Computed values

Compound  Symmetry  System  Method  Remark  Result  experimental value
HfZr2Ge2  P4/mbm  (211) surface  RPBE  -  E_ads(H) from RPBE -1.12 eV; RPBE adsorption energy of OH -2.164 eV; difference in adsorption energy (H minus OH) calculated with the RPBE functional 1.04 eV  -
cubic KB6  #221  (211) facet  r2SCAN meta-GGA  -  work function φ 3.89 eV  -
CoZn4  I4/m  -  r2SCAN+rVV10  -  mass per unit volume 8.32 g/cm³; decomposition energy (negative if stable) 39 meV per atom; cohesive energy Ec 2.37 eV per atom; density of states at the Fermi level 0.13 per eV per atom  -
monoclinic LaAsP4  #11  -  HSE06 hybrid DFT  -  calculated VBM–CBM gap 0.62 eV  -
tetragonal LaMg4Ge2  #136  -  r2SCAN meta-GGA  -  volume 22.2 Å³/atom  -
CdZn4Te4S  Imm2  interstitial Ag  r2SCAN+rVV10  -  partial atomic volume of a single added Ag atom 22.6 Å^3; change in total cell magnetisation on addition of one silver atom 0.87 Bohr magnetons  -
tetragonal PtSe  #131  -  r2SCAN+rVV10  -  mass per unit volume 10.66 g/cm³; cohesive energy Ec 4.75 eV per atom  -
orthorhombic ZrCoSi  #62  -  r2SCAN meta-GGA  -  modulus of elasticity in shear 96 GPa; E-modulus 241 GPa  -
orthorhombic TaRu2  #62  -  r2SCAN meta-GGA  -  mass per unit volume 14.11 g/cm³; decomposition energy (negative if stable) 41 meV per atom; cohesive energy Ec 7.17 eV per atom; density of states at the Fermi level 0.62 per eV per atom  -
tetragonal Cs2SrBr4  #139  -  HSE06 hybrid DFT  -  calculated direct band gap 5.42 eV  -
orthorhombic Hf24MnSi15  #44  Mn as a dilute alloying solute  r2SCAN meta-GGA  with the Mn on Hf  solution energy E_sol of the solute 0.26 eV; dissolution energy per dopant atom at saturation 0.71 eV; ΔV per solute atom -5.8 Å^3; vacancy–solute binding energy Eb 0.45 eV  -
cubic ZnO  #216  -  DD-RSH-CAM with spin-orbit coupling  -  calculated VBM–CBM gap 3.71 eV  band gap 3.27 eV (zinc blende)
A15 Nb3Ir  -  (110) facet  r2SCAN+rVV10  -  surface energy per unit area 3.24 J/m^2  -
Ta8Ru  R-3  (10-11) surface  r2SCAN+rVV10  -  surface energy per unit area 3.22 J/m^2  -
V2Ru3Be  P4/mmm  -  r2SCAN meta-GGA  -  volume 12.5 Å³/atom  -
rhombohedral Mg5Se4S  #166  -  r2SCAN+rVV10  -  modulus of elasticity in shear 50 GPa; E-modulus 121 GPa  -
chalcopyrite CuGaS2  -  (110) facet  the study of adsorption in HSE06 (starting from r2SCAN's structures)  -  ΔE_ads(CO) at the HSE06 level -0.48 eV  -
G-phase Mg6Ni16Si7  -  (111) facet, treated as non-magnetic  r2SCAN meta-GGA  -  surface energy per unit area 1.88 J/m^2  -
cubic YSc3O6  #206  -  PBE0  -  volume 12.6 Å³/atom  -
hexagonal Al2TeSe  #187  -  r2SCAN+rVV10  -  mass per unit volume 3.86 g/cm³; decomposition energy (negative if stable) 49 meV per atom; cohesive energy Ec 3.77 eV per atom  -
orthorhombic Y6Ni2Hg  #71  (100) facet  r2SCAN meta-GGA  on (100), next to Y  r2SCAN E_act for H2_ads dissociation 0.10 eV; r2SCAN TS energy for H2 dissociation relative to the gas-phase molecule and clean surface -0.08 eV  -
Pr2CoAl4Si2  I4/mmm  -  r2SCAN meta-GGA  -  formation enthalpy -0.59 eV per atom  -
YB6  Pm-3m  -  r2SCAN meta-GGA  -  modulus of elasticity in shear 88 GPa; E-modulus 227 GPa  Young's modulus 383 GPa
tetragonal LiPd6As  #123  -  r2SCAN meta-GGA  -  mass per unit volume 10.18 g/cm³; decomposition energy (negative if stable) 134 meV per atom; cohesive energy Ec 3.85 eV per atom; density of states at the Fermi level 0.83 per eV per atom  -